We ran LDA+U on monoclinic IrCoCu2S4 (space group No. 6) and found that its electron effective mass m* is 0.44 mₑ.

When orthorhombic ZnSiO3 (space group No. 62) is calculated with r2SCAN, the electron effective mass m* is 0.34 mₑ.

When CsRb2K2LiBi2 (space group R-3m) is calculated with r2SCAN, the electron effective mass m* is 0.14 mₑ.

We ran r2SCAN on RbKCu2H4 (space group F-43m) and found that its electron effective mass m* is 0.25 mₑ.

When tetragonal SnRb2Br5Cl (space group No. 107) is calculated with PBEsol, the electron effective mass m* is 0.32 mₑ.

When monoclinic Sn4GeSSe9 (space group No. 8) is calculated with optPBE-vdW (remark: doubtful), the electron effective mass m* is 0.39 mₑ.

We ran TASK on orthorhombic ordered GaTe0.5Se0.5 (space group No. 62) (remark: doubtful: the cells may be in different spin or electronic states, so their differences needn't come from the stated change) and found that its electron effective mass m* is 0.36 mₑ.

When monoclinic Sr3STeSe (space group No. 10) is calculated with r2SCAN (remark: doubtful), the electron effective mass m* is 0.38 mₑ.

We ran MVS on triclinic Al5Sc3Y16O36 (space group No. 1) and found that its electron effective mass m* is 0.67 mₑ.

We ran r2SCAN on Mg3ZnCd2S3Se3 (space group Cm) and found that its electron effective mass m* is 0.20 mₑ.

We ran HISS+SOC on monoclinic InZnCsP2 (space group No. 12) (remark: doubtful) and found that its electron effective mass m* is 0.38 mₑ.

We ran PBEsol on monoclinic Ga4Cu2P2Se3S (space group No. 5) (remark: doubtful: the gap is so narrow that the bands may be inverted) and found that its electron effective mass m* is 0.06 mₑ.

We ran r2SCAN on Al2InSi3C3N3 (space group P31m) and found that its electron effective mass m* is 0.37 mₑ.

When CuAgAl2S2Te2 (space group P1) is calculated with WC, the electron effective mass m* is 0.16 mₑ.

When orthorhombic Cd4S2SeTe (space group No. 38) is calculated with r2SCAN, the electron effective mass m* is 0.11 mₑ.

We ran HSE12 on orthorhombic Mg3Te2Se (space group No. 71) (remark: doubtful) and found that its electron effective mass m* is 0.24 mₑ.